First-principles data

Q: What does PBEsol ΔSCF on r2SCAN+rVV10 geometries give for a C atom (in C4H12NSi; bonded to 3 H and C; one of 2 alike) of the adsorbed product of the step SiH2(NEt2)2 → SiH2(NEt2)* + NEt2* on clean m-HfO₂(-111) (coverage 0.76 per nm²) (remark: not checked against measurements; the product may have lower forms)?
A: The core-level C 1s binding-energy shift (relative to C bonded to 3 H and C in gaseous SiH2(NEt2)2) is -0.04 eV.

Task: estimate the HSE06 ΔSCF result for a C atom (bonded to 1 C at 1.34 Å and 3 Si at 1.96 to 1.99 Å; bonded to the added C; 0.2 Å into the 4H-SiC from the interface) at interstitial C (charge +1; spin moment 1 μB; 1.1 Å into the amorphous SiO2 from the interface) in a stack of SiO₂ on (1-100) 4H-SiC (remark: atoms' shifts narrowly missed their lab check; one small model of the interface; the mean of any spin-split line; includes a wider rearrangement of the stack; atoms move off their sites).
Answer: core-level C 1s binding-energy shift (relative to the mean line inside the 4H-SiC without the defect) 2.84 eV

Task: estimate the PBEsol ΔSCF on r2SCAN+rVV10 geometries result for a C atom (in a molecule with no bond to the surface; bonded to 3 H and Si; one of 3 alike) of intact adsorbed SiMe3(OMe) on α-cristobalite SiO2(101) with 4.9 single silanols per nm² (coverage 0.61 per nm²) (remark: not checked against measurements).
Answer: core-level C 1s binding-energy shift (relative to C bonded to 3 H and Si in gaseous SiMe3(OMe)) -0.08 eV